Computed values

Compound; Space group; Theory; max. atomic moment [μ_B]; net magnetization [T]; Energy of the lowest non-ferromagnetic order relative to the ferromagnetic state [meV per magnetic atom]
Cu2O(OH)F; Cc, #9; r2SCAN; 0.65; 0.00; -28.1